Computed values

crystal, space group, theory, lowest zone-center optical phonon frequency (negative if imaginary) [cm-1]
orthorhombic Li3ClI2, Imm2, PET-OMat-S (machine-learned potential), 44.26
monoclinic Ta5Co, C2/m, EAM (force field), 57.30
tetragonal Hf4NbC2N3, I4mm, GGA-PBEsol, 89.37
tetragonal LaAgOSe, P4/nmm, LDA, 50.86
trigonal ordered Mg0.5Hg0.5Te, P3m1, PET-MAD-S 1.6 (machine-learned potential), 32.81
trigonal Mg2Al2Se3Te2, P-3m1, PBEsol+D3(BJ), 34.53
tetragonal TiRhCu, I4mm, PET-OMat-S (machine-learned potential), 161.0
trigonal VHfNbC3, P3m1, GGA-PBEsol, 131.7